{"compound": "WC", "space_group": "P-6m2", "system": "dissolved Cd, rich limits set by the pure elements or spontaneous vacancies, ignoring other compounds", "method": "RPBE on r2SCAN geometries", "remark": "the same calculation in r2SCAN missed its lab check", "equilibrium activation energy of diffusion by W vacancies, from its most stable site (W-rich) [eV]": 9.24, "equilibrium activation energy of diffusion by W vacancies, from its most stable site (C-rich) [eV]": 8.84}
{"compound": "trigonal W2C", "space_group": "No. 162", "system": "Sc in solid solution, chemical potentials bounded by the elemental phases or spontaneous vacancy formation, competing compounds not considered", "method": "PBEsol on r2SCAN geometries", "remark": "the same calculation in r2SCAN missed its lab check", "equilibrium activation energy of diffusion by W vacancies, from its most stable site (W-rich) [eV]": 5.08, "equilibrium activation energy of diffusion by W vacancies, from its most stable site (C-rich) [eV]": 4.97}